| Formula | Space group | Functional | Result |
|---|---|---|---|
| KNaSO₄ | P3̄m1 | DFT (r2SCAN) | 3p-projected electron count per K site in the occupied bands 6.0; centroid of the occupied K 3p PDOS (E_VBM = 0) -11.01 eV; 3p-projected electron count per S site in the occupied bands 1.2; centroid of the occupied S 3p PDOS (E_VBM = 0) -5.74 eV; 2p-projected electron count per O site in the occupied bands 5.0; centroid of the occupied O 2p PDOS (E_VBM = 0) -2.46 eV |
| TaCu₂Zn | P4mm | DFT (r2SCAN) | 5d-projected electron count per Ta site in the occupied bands 4.4; occupied Ta 5d band centre relative to EF -2.16 eV; 3d-projected electron count per Cu site in the occupied bands 9.7; occupied Cu 3d band centre relative to EF -3.16 eV; 3d-projected electron count per Zn site in the occupied bands 9.9; occupied Zn 3d band centre relative to EF -7.45 eV |
| KErSnI₆ | P312 | r2SCAN+rVV10 | 3p-projected electron count per K site in the occupied bands 6.0; centroid of the occupied K 3p PDOS (E_VBM = 0) -13.30 eV; 5d-projected electron count per Er site in the occupied bands 1.8; 5s-projected electron count per Sn site in the occupied bands 2.0; centroid of the occupied Sn 5s PDOS (E_VBM = 0) -5.06 eV; 5p-projected electron count per Sn site in the occupied bands 1.6 |
| BaLaAgO₃ | P2₁/m | DFT (r2SCAN) | 4f-projected electron count per La site in the occupied bands 0.2; centroid of the occupied La 4f PDOS (E_VBM = 0) -0.89 eV; 2p-projected electron count per O site in the occupied bands 5.0; centroid of the occupied O 2p PDOS (E_VBM = 0) -1.42 eV |
| MgZr₅Ru₆ | Immm | DFT (r2SCAN) | 4d-projected electron count per Zr site in the occupied bands 2.9; occupied Zr 4d band centre relative to EF -2.56 eV; 4d-projected electron count per Ru site in the occupied bands 7.5; occupied Ru 4d band centre relative to EF -2.23 eV |
| CuZn3InS5 | P1 | DFT (r2SCAN) | 5p-projected electron count per In site in the occupied bands 1.6; 3p-projected electron count per S site in the occupied bands 5.0; centroid of the occupied S 3p PDOS (E_VBM = 0) -3.61 eV |
| Co2FeGa | Fm-3m | DFT (r2SCAN) | 3d-projected electron count per Co site in the occupied bands 7.9; occupied Co 3d band centre relative to EF -2.03 eV; 3d-projected electron count per Fe site in the occupied bands 6.6; occupied Fe 3d band centre relative to EF -3.15 eV; 4s-projected electron count per Ga site in the occupied bands 1.3; occupied Ga 4s band centre relative to EF -7.74 eV |
| Hf₃AuC₂ | P6₃/mmc | DFT (r2SCAN) | 5d-projected electron count per Hf site in the occupied bands 2.9; 5d-projected electron count per Au site in the occupied bands 9.5; occupied Au 5d band centre relative to EF -4.82 eV; 2p-projected electron count per C site in the occupied bands 3.4; occupied C 2p band centre relative to EF -3.30 eV |